Simulation summary

PBEsol on HSE06 geometries predicts that the Zr interstitial in diamond cubic silicon in Fd-3m (charge +2, spin 1, about C3v symmetry, nucleus: Si with 4 Si at 2.34 to 2.46 Å and 1 Zr at 2.85 Å, 2.85 Å from the atom with the most spin, mean of 3 alike) has a ∫(ρ↑ − ρ↓) dV over the atom's Voronoi cell of 0.099 electrons.